Formula; Symmetry; Case; Functional; Remark; Result
Bi2InSbSe6; -; two-dimensional structure; r2SCAN; doubtful; ionisation energy 5.70 eV
ordered AlAs0.5Sb0.5; No. 156; -; LDA; -; heat of formation -0.26 eV per atom